Q: What does r2SCAN+rVV10 give for Cl2 on α-cristobalite SiO2(101) with 2.4 trimethylsiloxy and 2.4 OH groups per nm² (not dissociated, surface concentration 0.61E14 cm-2) (remark: distant slab atoms move, so it may depend on the cell's size; one of several forms of this termination; at best metastable, as a reacted form is lower in r2SCAN+rVV10)?
A: The min. nonbonded d(Cl···O), Cl in adsorbate, O in surface is 2.66 angstrom and the largest Δr(Cl–Cl) upon adsorption is 0.018 angstrom.

Task: estimate the HSE06 on r2SCAN geometries result for a Ga atom (bonded to 4 O; 2.34 Å from the defect) at interstitial H (charge +1; as a hydroxyl; nearest metals Ga at 2.3 Å, Zn at 2.5 Å, In at 2.6 Å, Ga at 2.8 Å and Zn at 3.4 Å) in a-InGaZnO4 at a low density of 5.24 g/cm³ (remark: such values missed their lab check; a learned potential made the glass; includes a lasting rearrangement of the glass).
Answer: ⁷¹Ga C_Q -12.5 MHz